At the HSE06 level, YCuSb2 (100) (space group P4/nmm) (4.3 Å thin film) (remark: doubtful) shows a calculated min. direct gap of 0.629 eV.
At the LDA level, BaCaZnBi2 (space group Cmc21) (remark: doubtful: the gap is so narrow that the bands may be crossed or inverted) shows a calculated min. direct gap of 0.244 eV.
At the BEEF-vdW level, a (11-20)-oriented slab of FrZnBi (around 9 angstroms thick, outermost bismuth swapped out for arsenic) shows a calculated min. direct gap of 0.777 eV.
At the HISS level, Sr2RuH6 (110) (space group Fm-3m) (10.6 Å thin film) shows a calculated min. direct gap of 3.508 eV.
When bulk BaTa2O6 (tetragonal, P4/mbm) is measured, the band gap is 3.8 eV. At the BLYP level, the (11-20) surface plane of BaTa2O6 (barium metatantalate) (space group P-31m) (8.0 Å thin film) shows a calculated min. direct gap of 4.146 eV.
According to HSE06, Sr2MgBi2 (110) (space group Cmc21) (4.7 Å thin film) has a calculated min. direct gap of 1.445 eV.
According to HSE06, HfTi2SiO8 (space group Cmm2) has a calculated min. direct gap of 3.410 eV.
According to HSE12, AcOBr (actinium oxybromide) (space group P4/nmm) has a calculated min. direct gap of 5.924 eV.
At the HSE06 level, Pb5Se2Te3 (space group R-3m) shows a calculated min. direct gap of 0.951 eV.
At the HISS level, ordered LiBr0.5I0.5 (010) (space group Cm) (6.5 Å thin film) shows a calculated min. direct gap of 5.857 eV.
At the PBEsol level, the (010) surface of Sr2SiO4 (space group Fddd) (12.7 Å film) shows a calculated min. direct gap of 2.590 eV.
At the HISS+SOC level, the (100) surface of Mg2HfO4 (space group C2/m) (15.8 Å film) shows a calculated min. direct gap of 6.480 eV.